Calculations on a Ni atom (in C5H5Ni; bonded to 5 C, and to 3 Si of the surface) of the adsorbed product of the step Si-H* + NiCp2 → Si-Ni(C5H5)* + CpH on silicon (100) surface in the 2×1 reconstruction with one hydrogen atom bonded to each dimer atom (at a coverage of 0.85/nm²) with PBEsol ΔSCF on r2SCAN+rVV10 geometries (remark: its lab check passed, but had no case like this; its calibration, in a metal, may not carry over; the product may have lower forms; less sure for a transition metal in a compound) yield a BE(Ni 2p3/2) relative to E_vac of the surface prior to adsorption (single-line experimental calibration) of 858.03 eV.
With optB86b-vdW on r2SCAN geometries, we obtain for Ge on N's site in MoN (space group Pnma) (rich limits set by the pure elements or spontaneous vacancies, ignoring other compounds) (remark: not checked against measurements; the perfect host can distort, which makes this less sure) a defect formation energy of dissolved Ge, Mo-rich chemical potentials, bulk Ge reference of 3.93 eV and a defect formation energy of dissolved Ge, N-rich chemical potentials, bulk Ge reference of 5.01 eV.